DFT results

According to r2SCAN molecular dynamics, the recoil ejection of H from the surface of H-terminated Si0.5Ge0.5(100)-(2×1) (one H per dimer atom) (cell 1.22 nm², 0 K, highest H in the slab (1 H-Ge bond to the surface) recoiling with 3.461 eV at 25° from the outward normal, azimuth random and open, single trajectory) has a rise of the H (at 2.61 fs) of 0.56 Å, a rise of the H (at 5.59 fs) of 1.01 Å and a rise of the H (at 11.47 fs) of 1.56 Å.

According to r2SCAN molecular dynamics, the recoil ejection of H from the surface of Si(100)-(2×1), with one H on each dimer atom, then modified (added HF: 0.8 per nm²) (kick along the outward normal to the H atom, which has 1 H-Si bond to the surface and lies 0.01 Å below the highest atom, 1.18 nm² cell at 0 K, one trajectory after a recoil of 3.705 eV) has a rise of the H (at 2.13 fs) of 0.53 Å, a rise of the H (at 4.93 fs) of 1.05 Å, a rise of the H (at 9.13 fs) of 1.56 Å and a rise of the H (at 15.16 fs) of 2.05 Å.